First-principles data

Formula, Symmetry, System, observed, Method, Result
GeHoIr, Pnma, -, -, DFT-r2SCAN, shear modulus G 72 GPa; Young's modulus (Y) 187 GPa
NaRb2, P6_3/mmc, -, -, r2SCAN+rVV10, net magnetization 0.0 μ_B/atom
FeMgPd2, I4/mmm, -, -, DFT-r2SCAN, net magnetization 0.9 μ_B/atom
C3PbScTaZr2, P6_3mc, -, -, DFT-r2SCAN, ρ 8.96 g/cm³; atomization energy per atom 6.98 eV/atom; D(EF) 0.295 per eV per atom
(210)-oriented BGaO4Zn surface, Pnma, -, -, DFT-r2SCAN, surface energy 0.7 J m-2
(210)-oriented sodium bromide surface, F-43m, -, "NaBr (Fm-3m): surface energy 0.178 J/m² ((001) face, extrapolated to 0 K, cleavage or contact angle)", r2SCAN+rVV10, surface energy 0.3 J m-2
LiB24N24, P-31m, -, -, DFT-HSE06, theoretical bandgap 1.1 eV
B2Rh2Y, Fddd, -, -, DFT-r2SCAN, ρ 7.37 g/cm³; decomposition energy (negative if stable) 24 meV atom⁻¹; atomization energy per atom 6.22 eV/atom; D(EF) 0.39 per eV per atom
Au2KLaSb2, P6_3/mmc, -, -, DFT-r2SCAN, ρ 7.64 g/cm³; atomization energy per atom 3.66 eV/atom; D(EF) 0.132 per eV per atom
KLaTeSe, R3m, (11-20) surface, -, r2SCAN+rVV10, surface energy 0.7 J m-2
AgPt2S2Se, C2/m, -, -, DFT-HSE06, theoretical bandgap 0.6 eV
Hg11Te12, Pmm2, -, -, r2SCAN+rVV10, ρ 7.82 g/cm³; decomposition energy (negative if stable) 57 meV atom⁻¹; atomization energy per atom 1.76 eV/atom; D(EF) 0.25 per eV per atom